First-principles data

## NbTiSi4 (space group Amm2)
rVV10 results
remark: doubtful: it includes the strain energy of another functional's geometry
ΔH_f: -0.35 eV/atom

## D022-TiGa3 (space group I4/mmm)
PET-OMat-S (machine-learned potential) results
ΔH_f: -0.36 eV/atom

## PtSeTe (space group P3m1)
rev-vdW-DF2 results
remark: doubtful: it includes the strain energy of another functional's geometry
ΔH_f: -0.30 eV/atom

## willemite-II Si3N4
MACE-MPA-0 (machine-learned potential) results
ΔH_f: -1.05 eV/atom
measured: Si3N4 (β, P63): formation enthalpy -827.8 kJ/mol

## AuCoGe2 (space group Pmn21)
MACE-MPA-0 (machine-learned potential) results
ΔH_f: 0.02 eV/atom

## ZnNiLa (space group P-62m)
PBEsol results
ΔH_f: -0.35 eV/atom

## ordered Si3.5GeSn1.5C (space group Cm)
WC results
remark: doubtful: it includes the strain energy of another functional's geometry
ΔH_f: 0.31 eV/atom

## ordered Cd0.75Zn0.25Te0.25S0.25Se0.5 (space group Cm)
LDA results
ΔH_f: -0.53 eV/atom

## SbVC2 (space group R3m), freestanding sheet, 1L
PBE+D2 results
remark: doubtful: it includes the strain energy of another functional's geometry
ΔH_f: 0.80 eV/atom

## Rh2CeP2 (space group P4/nmm)
MS2 results
remark: doubtful: it includes the strain energy of another functional's geometry
ΔH_f: -1.04 eV/atom

## ordered Sn0.25Ge0.75S0.5Te0.5 (space group Pm)
SevenNet-l3i5 (machine-learned potential) results
ΔH_f: -0.19 eV/atom

## Pb2SnLa (space group P4/mmm)
WC results
remark: doubtful: it includes the strain energy of another functional's geometry
ΔH_f: -0.53 eV/atom